Computed values

HSE06 run on C vacancy near the interface of SiO2 on 4H-SiC(11-20), 3.8 Å into the 4H-SiC from interface 2, at a site bonded to 4 Si, Fermi level at the VBM of 4H-SiC, against graphite (remark: one site in one model; the carrier is trapped on other atoms nearby; not checked against measurements) finished: formation energy, charge state -2 = 9.64 eV
HSE06 (relaxed in HSE06) run on one F atom replacing one O atom in amorphous Ga-Zn oxide (Ga:Zn atomic ratio 2:1), O site, pre-defect bonds to Ga of 1.84/1.86/1.87 Å, EF = EC, vs. ½F2 and ½O2 (remark: a learned potential made the glass; not checked against measurements; one site in one model) finished: formation energy of the defect in the +1 charge state = 0.66 eV
DD-PBE0 run on fluorine substituting for oxygen in amorphous InGaZnO4 with a low density of 4.75 g/cm³, O site, original bond lengths 1.82 Å (Ga), 2.06 Å (In), 2.11 Å (In), Fermi energy at the CBM, relative to ½F2 and ½O2 (remark: a learned potential made the glass; not checked against measurements; one site in one model) finished: formation energy of the defect in the +1 charge state = 0.03 eV
rev-vdW-DF2 run on Co(iPr-amd) adsorbed on Co/Si-terminated CoSi(100), iPr-amd: N,N'-diisopropylacetamidinate (remark: this method missed its lab check) finished: E_f (vs. Co(s), CH4(g), NH3(g), H2(g)) = 5.41 eV